Calculated properties

reaction CH2CHC* + O* → CHCHC* + OH* on the Pt(111) surface by optB88-vdW//rev-vdW-DF2 (remark: not checked against measurements) → reaction energy (each species adsorbed separately) 0.46 eV
reaction Mo(C6H6)2* + O* → Mo(C6H6)* + cyclo[CH(O)CHCHCHCHCH]* on Mo(110) by harmonic transition-state theory on optB88-vdW//rev-vdW-DF2 (remark: the same calculation in rev-vdW-DF2 missed its lab check on barriers; an adsorbate's ring lies on the surface, and has nearly left its metal; the path may rise further; only an estimate, as no saddle converged) → log10 of the backward rate constant in s⁻¹ (300 °C, per site at unit coverages) -9.6
vtms adsorbed on Al/Cu-terminated θ-CuAl2(101), vtms: vinyltrimethylsilane, SiC5H12 by rev-vdW-DF2 (remark: this method missed its lab check on binding energies) → harmonic free energy of adsorption at 10 Pa (200 °C) 0.47 eV, harmonic free energy of adsorption at 10 Pa (300 °C) 0.75 eV, harmonic free energy of adsorption at 10 Pa (400 °C) 1.03 eV
gas-phase reaction MoH2Cp2 + cyclo[NHSiH2NHSiH2] → MoH(NHSiH2NHSiH3)Cp2, second reactant: a molecular model of a silazane ring of two Si; surface modeled: silicon nitride by ωB97X-D3(BJ) (remark: a structure keeps a stray imaginary mode) → Si-N distance (reacting bond in the second reactant) 1.73 Å, Si-N Mayer bond order (reacting bond in the second reactant) 1.05, Hirshfeld charge on the Si at the reaction site in the second reactant 0.42 e
Si–O bond scission of SiF2–O by HF together with the H3O⁺ cation in water, cyclic SiF2O(SiH2O) (cluster model for strained SiO2), associative alternative to the most favorable pathway found, 1 M etchant as a preformed complex, 3 added explicit waters by DLPNO-CCSD(T)/CBS//B3LYP-D4 plus ωB97M-V/SMD solvation (remark: this method missed its lab check; rough, as a constrained structure stands in for a saddle) → Gibbs energy barrier at 25 °C (largest rise from the reactants or any minimum reached first) 38.0 kJ/mol
gaseous W(CO)2, name: dicarbonyltungsten by binary-encounter-Bethe (BEB) theory on G0W0 levels//ωB97X-D3(BJ) (remark: not checked against measurements) → electron-impact ionization rate coefficient (Maxwellian electrons, kT = 2 eV) 1.3e-15 m³/s, electron-impact ionization rate coefficient (Maxwellian electrons, kT = 3 eV) 6.6e-15 m³/s, electron-impact ionization rate coefficient (Maxwellian electrons, kT = 5 eV) 3e-14 m³/s, electron-impact ionization rate coefficient (Maxwellian electrons, kT = 10 eV) 1.2e-13 m³/s
hydroxylated α-Al2O3(0001) slab bearing 15.3 bridging OH per square nanometer of surface, band of the O-H stretch of hydrogen-bonded OH bonded to two Al (the lower in wavenumber of 2 such; one mode per cell) at the reacting site before the step O-H* + O-HfCl3* → (O)2HfCl2* + HCl (earlier: HfCl4 binds at O-H and loses Cl as HCl), in-plane cell area of 1.4 nm² by GGA-PBEsol (remark: such values missed their lab check in r2SCAN+rVV10) → harmonic wavenumber 3418 cm-1
amorphous In-Zn oxide (In:Zn = 2:1), Zn atom (bonded to 5 O; 2.73 Å from the defect) at interstitial H (charge +1; as a hydroxyl; nearest metals In at 2.5 Å, In at 2.6 Å, Zn at 2.7 Å, In at 2.8 Å and Zn at 2.9 Å) by r²SCAN (remark: such values missed their lab check; a learned potential made the glass) → quadrupole coupling C_Q of ⁶⁷Zn -17.7 MHz, field-gradient asymmetry η 0.24
zinc-blende GaAs, Ar(i), lowest-energy state along the hop path by GGA-PBEsol (remark: the same calculation in r2SCAN missed its lab check) → isotropic principal value of the elastic dipole (positive if it expands the crystal) (charge 0) 11.9 eV
reaction Al(CH3CH(CH2)CH3)2(iPr-amd)* → Al(CH3CH(CH2)CH3)2* + iPr-amd* on Al-terminated Ni2Al3(10-11), iPr-amd: N,N'-diisopropylacetamidinate by rev-vdW-DF2 (remark: this method puts whole depositions too far uphill) → reaction energy (each species adsorbed separately) -0.73 eV
cubic Y2O3, Hf(Y)-F(O) pair, charge -1, spin 1/2, on the Y site with 6 O at a mean 2.28 Å, about C1 symmetry, nucleus: Y with 6 O at 2.23 to 2.36 Å, 3.76 Å from the atom with the most spin by DD-PBE0 on HSE06 geometries (remark: hardly checked against measurements for such a metal; the orbital term is left out, and may be large; the isotropic part lacks core polarization) → isotropic ⁸⁹Y hyperfine coupling a -17.9 MHz, axial ⁸⁹Y hyperfine coupling b (A∥ = a + 2b) -2.53 MHz
hexagonal Ta2AlC (tantalum aluminum carbide) (space group P63/mmc), vacancy-mediated migration of Sn, occupying the Al lattice site, associated with a missing Al atom by optB86b-vdW on r2SCAN geometries (remark: the same calculation in r2SCAN missed its lab check) → activation energy of diffusion at a fixed vacancy concentration 0.37 eV
SiH3N(CH3)2 adsorbed on Si-terminated Mo3Si(110) precovered with 8.9 Cl per nm², 1.35 nm² cell by rev-vdW-DF2 → net Bader charge on the adsorbate 0.15 e, work function change on adsorption -0.45 eV, highest harmonic wavenumber of the adsorbate 3008 cm-1
H-terminated Ge(111) (one H per surface Ge atom), etch step (*Ge)SiI3 + H2O(g) → *GeH + SiI3(OH)(g) (H2O breaking the last Si-Ge back bond), simulation cell of 1.25 nm² by transition-state theory on r2SCAN+rVV10 (remark: this method missed its lab check on barriers) → log10 of the rate of crossing the barrier in s⁻¹ (from the gas at 1 Torr, per free site, 25 °C) -21.9, log10 of the rate of crossing the barrier in s⁻¹ (from the gas at 1 Torr, per free site, 250 °C) -11.6, log10 of the rate of crossing the barrier in s⁻¹ (from the gas at 1 Torr, per free site, 600 °C) -5.9, log10 of the rate constant of crossing the barrier in s⁻¹ (from the adsorbed state, 25 °C) -16.9, log10 of the rate constant of crossing the barrier in s⁻¹ (from the adsorbed state, 250 °C) -5.3
monoclinic ZrO2, O(i)-Si(Zr) pair, charge +1, spin 1/2, about C1 symmetry, nucleus: Zr with 7 O at 2.06 to 2.25 Å, 3.01 Å from the atom with the most spin by PBEsol on HSE06 geometries → net spin on the atom (in its Voronoi cell) 0.003 electrons
the aqueous cleavage of the Hf-O bond of Hf(OH)3-OHf(OH)3 (a cluster model of HfO2) by HF2⁻ with NH4⁺, 3 further explicit waters, etchant at 1 mol/L, its parts already together, a path on which the metal first binds the new group by ωB97M-V/SMD//B3LYP-D4 (remark: this method missed its lab check; includes the metal's uptake of water; the metal may hold too few waters; forms with a further bridge, which can be much lower, were left out) → electronic energy of the first intermediate relative to the separated reactants (with the bond whole and a new group other than water on the metal) -242.6 kJ/mol, electronic energy of the second transition state relative to the separated reactants (Hf-F forms) -218.4 kJ/mol, electronic energy of the second intermediate relative to the separated reactants (with the bond whole and a new group other than water on the metal) -267.4 kJ/mol, electronic energy of the third transition state relative to the separated reactants (Hf-O breaks) -224.9 kJ/mol, electronic energy of the product complex relative to the separated reactants -244.1 kJ/mol
bare (110)-oriented NiAl surface, ordered monolayer of the carboxylic acid C8H8O2 (R-COOH → RCOO* + ½ H2, R = benzyl), molecular coverage 3.46 nm⁻², 2 per periodic cell by BEEF-vdW on rev-vdW-DF2 geometries (remark: not checked against measurements) → reaction energy per molecule (from the uncoated surface and the gas, negative if favourable) -1.67 eV, work function of the uncoated surface 4.91 eV
bare Ir(111) surface, band of the umbrella of CH3 bonded to N (mixed with the antisymmetric deformation of CH3 bonded to N; 3 modes per cell) at the reacting site before the step NMe2* + H* → HNMe2 (earlier: HNMe2 dissociates at a bond to H), in-plane cell area of 1.0 nm² by GGA-PBEsol (remark: such values missed their lab check in r2SCAN+rVV10) → harmonic wavenumber (intensity-weighted mean) 1373 cm-1
substitutional Al on the Co site at the coincidence-site interface of Si-terminated CoSi2(111) and Si-terminated 3C-SiC(111), Γ = 1/1.10 atoms/nm², 9:13 interface supercell, twisted by 13.9°, SiC lattice strained 1.5% and 1.5% by GGA-PBEsol (remark: not checked against measurements; an idealized interface, with no sites tried inside the SiC) → segregation energy from a substitutional site in bulk CoSi2 (negative if bound) (most stable site) -0.95 eV
Co-decorated Σ9 (221)[1-10] symmetric tilt grain boundary in fcc Rh, substitutional (Rh replaced), solute loading 4.62 atoms per nm² by PBEsol + Landauer transport (remark: the same calculation in r2SCAN missed its lab check on pure metals' clean boundaries; the functionals differ widely on the added resistance; what a magnetic solute adds depends strongly on the functional; may not be converged) → specific resistance added to the clean boundary's 0.020 fΩ m², specific resistance 0.427 fΩ m², mean electron reflection probability 48.9 %, Landauer conductance per area 1.145 ×10¹⁵ S/m²
one Sc atom on free-standing monolayer 1H-MoTe2 with one Mo vacancy by HSE06+rVV10 on r2SCAN+rVV10 geometries (remark: the same calculation in r2SCAN+rVV10 missed its lab check) → binding energy (at its deepest site, against the free atom, positive if bound) 8.89 eV, energy relative to the free atom (at the transition state for passing through) -4.34 eV, energy relative to an adatom on the pristine sheet (at its deepest site) -7.32 eV, energy relative to an adatom on the pristine sheet (at the transition state for passing through) -2.77 eV
SiH3N(CH3)2(ads) → SiH2N(CH3)2(ads) + H(ads) on TaSi2(10-12) (Si termination, F precoverage 15.7 nm⁻²), in-plane cell area 1.53 nm² by rev-vdW-DF2 (remark: this method missed its lab check on clean surfaces' barriers; the layer has a lower arrangement that the search missed; the barrier may be too high, as the path starts above the reactants' lowest state; the surface itself rearranges; counts from the reactant's rearranged layer; the top may be too high, as its layer is in a higher form than the reactant's; the search may have missed a lower arrangement of the layer; may include a further rebuilding of the surface; it binds differently on the clean surface) → energy of the transition state less that on the clean surface, both relative to the gas 1.65 eV
pristine Cu(100), ordered monolayer of the phosphonic acid C12H24F3O3P (R-PO(OH)2 → RPO3H* + ½ H2, R = 12,12,12-trifluorododecyl) by r2SCAN+rVV10 on rev-vdW-DF2 geometries (remark: this kind of calculation missed its lab check) → packing density with the lowest energy per molecule (out of 3.16, 3.94 and 4.51) 4.51 molecules/nm²
Si3H8* → SiH3SiHSiH3* + H* step on CsCl-type RuSi(110) with Ru/Si termination and a PF3 precoverage of 3.1 nm⁻², in-plane cell area 0.97 nm² by optB88-vdW//rev-vdW-DF2 (remark: the same calculation in rev-vdW-DF2 missed its lab check on clean surfaces' barriers; an adsorbate has partly split; it may split as it lands) → activation barrier from the adsorbed reactant 0.73 eV